First-principles data

Formula, System, Method, Result
hydroxylated (-111) surface of monoclinic HfO2 with 2.3 terminal and 2.3 bridging OH groups per nm², "surface O atom (bonded to 3 Hf, and to Ru of the adsorbate; 1.3 Å below the adsorbate-free surface's top heavy atom) beside intact adsorbed RuO4, coverage 0.76 per nm²", r2SCAN on r2SCAN+rVV10 geometries, "Bader atomic charge q(O) in the electronic ground state -1.18 e; Bader atomic charge q(O) in the core-hole final state, hole charge counted -0.79 e"
α-quartz SiO2, "Hf(Si)-F(O) associate, charge +1, atom: O with 1 Si at 1.62 Å and 1 Hf at 1.89 Å, 1.9 Å from the defect", r2SCAN, ground-state q_Bader(O) -1.40 e; Δq_Bader(O) relative to the pristine bulk 0.22 e